A Cd dopant on a Ga site in VRh3Ga2 (P4/mmm, #123) (1 out of 8) was studied in MACE-MPA-0 (machine-learned potential), where its energy of substitution equals 1.31 eV.
A neutral Ta-on-Al antisite (site 1 of 2) in TaIr5Al4 (P4/mmm) (40-atom cell, from the pure elements) was studied in r2SCAN+SOC (remark: doubtful: it includes the strain energy of another functional's geometry), where its energy of formation equals 1.30 eV.
Within r2SCAN+SOC, a P dopant on a Sb site in famatinite-type Cu3SbSe4 (1 out of 4) is found to have a N(E) within ~0.4 eV of EF of 0.281 states/eV per atom.
Within SCAN+rVV10, Ca2Rh3P (R-3m, #166) is found to have a N(E) within ~0.4 eV of EF of 0.470 states/eV per atom.
A Se dopant on an O site (site 1 of 2) in Nb4O5 (P42/nmc, #137) (1 out of 20) was studied in HSE12, where its N(E) within ~0.4 eV of EF equals 0.141 states/eV per atom.
A Li dopant on a Ge site in A15 niobium-germanium (Pm-3n, #223) (Li doping level: 6.25%) was studied in r2SCAN meta-GGA, where its lattice parameter a equals 5.147 Å, its mean distance between the dopant and its 12 nearest neighbours equals 2.923 Å and its ΔV_atom/V_atom equals 0.005 %.
Ir2ZnAl(110) (Fm-3m, #225) (8.5 Å thick film) was studied in r2SCAN meta-GGA, where its WF equals 4.97 eV.
Within DFT (PBEsol), a Ge dopant on a N site (site 2 of 2) in beta-NaFeO2-type magnesium silicon nitride (1 out of 16) is found to have an energy of substitution of 6.66 eV.
L12 NbIr3(311) (7.0 Å thick film) was studied in r2SCAN+SOC, where its WF equals 4.68 eV.
Sc2RuNi(110) (P4/mmm, #123) (11.2 Å thick film) was studied in r2SCAN meta-GGA, where its surface energy σ equals 1.94 J m-2.
Within r2SCAN+SOC, ScHfAg4(101) (P4/mmm, #123) (13.0 Å thick film) is found to have a WF of 4.36 eV.
Ca2Pd6Sb (C2/m, #12) was studied in r2SCAN meta-GGA, where its heat of formation equals -0.64 eV per atom.
Within HSEsol, Ti2Pt2In(100) (P4/mbm, #127) (7.4 Å thick film) is found to have a WF of 4.22 eV.
Within r2SCAN+D3(BJ), a neutral Se vacancy (site 3 of 5) in HfSn3S3Se5 (P3m1, #156) (36-atom cell, μi = μi(pure element)) (remark: doubtful: it includes the strain energy of another functional's geometry) is found to have an energy of formation of 1.51 eV.
Within HSE12s, TaRu3Al2 (P4/mmm) is found to have a N(E) within ~0.4 eV of EF of 0.230 states/eV per atom.
A neutral Sr vacancy (9-fold site) in Sr2HgP2 (Cmc21) (30-atom cell, from the pure elements) was studied in BEEF-vdW (remark: doubtful: it includes the strain energy of another functional's geometry), where its energy of formation equals 4.08 eV.
The (110) surface of MgZrRuRh (F-43m) (4.5 Å film) was studied in DFT (PBEsol), where its WF equals 4.23 eV.
The (110) surface of BaSrPdAg (F-43m) (16.2 Å film) was studied in HSE06 hybrid DFT, where its theoretical bandgap energy equals 0.00 eV.
A sheet of NiRe2O8 (P-3m1) (1 layer) was studied in r2SCAN+rVV10 (remark: doubtful), where its electron effective mass equals 2.98 mₑ.
Within rev-vdW-DF2, the (100) surface of InAl2As3 (Pmn21) (4.1 Å film) is found to have a VBM depth below vacuum of 5.46 eV.
An In dopant on a Cd site in ordered Mg0.25Cd0.25Hg0.5Te (P-42m, #111) (1 out of 4) was studied in HSE06 hybrid DFT (remark: doubtful: it includes the strain energy of another functional's geometry), where its energy of substitution equals 0.77 eV.
Neutral Hf on the Zr site in ordered Hf0.5Zr0.5Ir2Zn (P4/mmm, #123) (calculated in a cell of 32 atoms) was studied in r2SCAN+SOC (remark: doubtful), where its N(E) within ~0.4 eV of EF equals 0.174 states/eV per atom.
Within DFT (PBEsol), Cs2TiF4Cl2(010) (C2/m, #12) (6.9 Å thick film) is found to have a theoretical bandgap energy of 3.49 eV.
The (100) surface of Mg2Cd2HgTe5 (Imm2) (4.6 Å film) was studied in MS0, where its VBM depth below vacuum equals 5.67 eV.
Within DFT (PBEsol), the (110) surface of MgRuIn2 (Cmcm) (9.7 Å film) is found to have a WF of 3.68 eV.
Hf4AlGeB2 (Amm2, #38) was studied in r2SCAN meta-GGA, where its lattice parameter a equals 14.13 Å, its cell parameter along the b axis equals 3.381 Å, its unit-cell parameter c equals 5.853 Å, its mass per unit volume equals 9.921 g cm⁻³, its mean nearest-neighbour distance equals 2.499 Å and its average distance from Al to its 6 nearest neighbors equals 3.062 Å.
A Zn dopant on an Ag site (site 2 of 4) in Ag4Al7 (P1, #1) (1 out of 12) was studied in HISS, where its N(E) within ~0.4 eV of EF equals 0.242 states/eV per atom.
TaW(311) (Fd-3m, #227) (7.7 Å thick film) was studied in HSE06 hybrid DFT, where its theoretical bandgap energy equals 0.00 eV.
V5Cr (Cmmm, #65) was studied in HSE06 hybrid DFT, where its N(E) within ~0.4 eV of EF equals 0.962 states/eV per atom.
Within DFT (PBEsol), aluminum niobate (C2/c, #15) is found to have a wavenumber of the lowest-lying optical phonon at the Brillouin zone centre (negative if imaginary) of 164.1 cm-1.
CoPdZnO4 (Imma, #74) was studied in r2SCAN+rVV10, where its N(E) within ~0.4 eV of EF equals 0.336 states/eV per atom.
Within DFT (PBEsol), VW3Cr4 (P4/mmm, #123) (remark: without LO-TO splitting) is found to have a highest-frequency Γ mode without LO–TO splitting of 347 cm-1.